DFT results

compound	symmetry	case	theory	result
wolframite-type NbO4Sc	-	native O interstitial (O_i)	r2SCAN with HSE06 band edges	(+2/+1) double donor level above the valence band 0.96 eV; (+2/+1) double donor level below the conduction band 4.17 eV; (+1/0) donor level above the valence band 1.28 eV; (+1/0) donor level below the conduction band 3.85 eV; (0/−2) transition level above the valence band 2.45 eV; (0/−2) transition level below the conduction band 2.68 eV
(11-20) BaO4Sn3 surface	P-62c, #190	terminated by BaO over Sn, from the bulk band edges	r²SCAN	CBM depth below vacuum 1.8 eV